First-principles data

crystal; space group; case; theory; remark; result
Al₄Zr₂C₅; R-3m, No. 166; In on the Al site (site 2 of 2), 25% In-doped; r²SCAN; -; "lattice constant a 3.384 Å; lattice constant c 42.27 Å; mean distance from the doped site to its 4 nearest neighbours 2.272 Å; change in volume per atom 5.791 %"
HfNi₇As₂(100) surface; I4/mmm, No. 139; 3.7 Å thick film; PBEsol; -; density of states within about 0.2 eV of the Fermi level 0.490 states/eV per atom
Zr₄FeAg(110) surface; P4/mcc, No. 124; 9.2 Å thick film; PBEsol; -; work function 3.27 eV
RhPd₂In₆(0001) surface; P-3m1, No. 164; 10.8 Å thick film; r²SCAN; -; "mean distance to the nearest neighbour 2.724 Å; distance between the film's outermost nuclei 8.760 Å; shortest distance between two atoms 2.695 Å"
FeCo4Ni7; P-1; -; PBEsol; -; computed band gap 0.00 eV
Sc2SbSe; C2/m; -; PET-MAD-S 1.6 (machine-learned potential); -; bulk modulus 68 GPa
Sc₂MnFeCGe₂(010) surface; Cm, No. 8; 3.7 Å thick film; PBEsol+DMFT; -; "largest lasting moment of a d shell in the paramagnet 1.878 μB; largest instantaneous moment of a d shell 2.574 μB"
Au2AgCuIn2; P-4m2; neutral Cu interstitial, 24-atom cell, from the pure elements; r2SCAN+SOC; doubtful: it includes the strain energy of another functional's geometry; defect formation energy -0.13 eV